Calculated properties

orthorhombic SrIrPt (No. 74)
functional: r2SCAN
field gradient Vzz (Sr): -1.28 ×10²¹ V/m²
field gradient's asymmetry (Sr): 0.19
quadrupole coupling size (Sr): 9.47 MHz
highest NQR line (Sr): 1.57 MHz